Computed values

formula; system; functional; remark; activation barrier (from the adsorbed state) [eV]; transition-state energy (relative to the separated reactants) [eV]; reverse barrier [eV]
hydroxylated α-cristobalite SiO2(101) with 4.9 single silanols per nm²; "reaction O-Mg(EtCp)* + O3 → O-Mg(EtCpO3)* (oxidant's insertion; following O-H* + Mg(EtCp)2 → O-Mg(EtCp)* + EtCpH; the grafted Mg is bonded to one O and one OH of the surface), 1.63 nm² cell"; r²SCAN+rVV10; "not checked against measurements; one determinant describes ozone poorly"; 0.38; -0.19; 1.03